With DFT (LDA), we obtain for SbI3 (space group P63) (-3.6% uniaxial strain along [11-20], other dimensions held) (remark: doubtful) an electron effective mass of 0.47 m_e.
With DFT-PBEsol, we obtain for copper(II) selenide (space group P6$_{3}$mc, hexagonal) a density of states within about 0.2 eV of the Fermi energy of 0.700 states/eV per atom and a mean Fermi speed of 4.762 10⁵ m/s.
Calculations on CuCoSi$_{2}$ (space group Pmc2$_{1}$, orthorhombic) (+1% biaxial strain in the (001) plane) with DFT-PBEsol yield a V/N of 12.3 A^3/atom.
With DFT-PBEsol, we obtain for lithium zinc thiophosphate (space group I-4, tetragonal) (-4.5% biaxial strain in the (001) plane) a wavenumber of the lowest-lying optical phonon at the Brillouin zone centre (negative if imaginary) of 83.38 cm^-1, an average ε$_{∞}$ of 5.191, a long-wavelength refractive index n$_{∞}$ averaged over polarisation directions of 2.278 and an optical birefringence (extraordinary minus ordinary) of 0.068.
With DFT-PBE, we obtain for a sheet of Mo2SSe3 (remark: doubtful) an electron affinity of 4.17 eV.
Calculations on Tl2PbSnICl5 (space group Pmmm) with PET-MAD-S 1.6+D3(BJ) (machine-learned potential) (remark: without LO-TO splitting) yield a maximum zone-center phonon frequency (no LO-TO splitting) of 274 cm^-1.
Calculations on a 2D sheet of germanium telluride with HSE06@PBE yield a theoretical band gap E$_{g}$ of 0.86 eV.
With DFT-PBE, we obtain for Ni$_{3}$PtFe$_{8}$ (space group P-3m1, trigonal) a magnetic moment per atom of 1.92 Bohr magnetons per atom.
Calculations on β-strontium cyanamide (space group R-3m, rhombohedral) with DFT (r2SCAN) (remark: without LO-TO splitting) yield a maximum zone-center phonon frequency (no LO-TO splitting) of 2071 cm^-1.
Calculations on a 2D sheet of NaSbSeTe (-1.2% uniaxial strain along a shortest lattice vector) with RPBE yield a theoretical band gap E$_{g}$ of 0.66 eV.
Experimentally, unstrained WO3 (P21/c) has a smallest direct gap of 3.5 eV (direct optical gap, photoelectrochemical). Calculations on cubic tungsten(VI) oxide (-3% uniaxial strain along [110]) with revPBE yield a theoretical E$_{g}$ (direct) of 1.538 eV.
With DFT-PBE, we obtain for nickel(II) oxide (space group Fm-3m, cubic) (remark: not the ground state) a magnetic moment per atom of 0.77 Bohr magnetons per atom.
With PET-OMAD-S (machine-learned potential), we obtain for HfTaC$_{2}$ (space group P-3m1, trigonal) a bulk modulus of 253 GPa.
Calculations on RuW (space group R-3m, rhombohedral) with PET-MAD-S 1.6 (machine-learned potential) yield a V/N of 14.9 A^3/atom.
Calculations on Co$_{2}$FeCrN$_{4}$ (space group Cm, monoclinic) with DFT-PBEsol yield a V/N of 9.4 A^3/atom.
With DFT (r2SCAN), we obtain for LiBiZr2O6 (space group P4/mmm) a heat of formation of -2.62 eV atom⁻¹.